We ran PBEsol on Na4Ca2Ge2ICl11 (P1) (middle one of the dopant pairs) and found that its interaction energy of the pair (negative for attraction) is -0.023 eV.
We ran LC-ωPBE on CuAuInAlTe4 (C2) and found that its volume is 28.9 Å³ per atom.
When the (0 0 1) surface of Nb5Ru6Pd (Immm) (slab thickness = 6.4 Å) is calculated with HSE06 (remark: doubtful: it includes the strain energy of another functional's geometry), the surface energy is 2.92 J/m².
We ran PBEsol on a neutral missing Pd atom (next to 4 Au, 4 Pd and 4 Sn) in Pd2AuSn (P4/mmm) (relative to the pure elements, supercell of 32 atoms) and found that its formation energy is 1.00 eV.